First-principles data

α-V2O5 in Pmmn, vanadium-site Ni (Ni_V), 1/8 substitution; PBEsol (remark: doubtful: the cell isn't fully relaxed); net spin moment of the cell 1.001 μB; largest spin moment on one atom 0.738 μB
Mn2Hf2ZrS8 in C2; HSE06; largest spin moment on one atom 4.498 μB; energy of mixing from Mn2Zr3S8 and Mn2Hf3S8 in the C2/m structure -0.933 meV/atom
LaAu5Ga2Sn in P4/mmm, Ga-site Cu (CuGa), 1/8 substitution; PBEsol; density of states within about 0.4 eV of the Fermi level 0.410 states/eV per atom
Sc4Rh2PtGa in R-3m, Ga-site Sn (SnGa), 1/4 substitution; SG4 (remark: doubtful: it includes the strain energy of another functional's geometry); substitution energy 0.16 eV
Sc2IrPd3Si4 in P-4m2, neutral Si-site vacancy (VSi) (site 2 of 3), 40-site supercell; PBEsol; density of states within about 0.4 eV of the Fermi level 0.459 states/eV per atom
Ag4CuAl3 in P2/m, neutral Al-site vacancy (VAl) (next to 8 Ag and 4 Al), 32-atom supercell, elemental reference states; r2SCAN; defect formation energy 0.38 eV
Hf3Ni4Si4 in Immm, Zr substituting for Hf (6-fold site), 1 in 9; HISS; density of states within about 0.4 eV of the Fermi level 0.227 states/eV per atom
Mg2HfZrSb4 in P2/m; MS-PBEl; calculated band gap 0.00 eV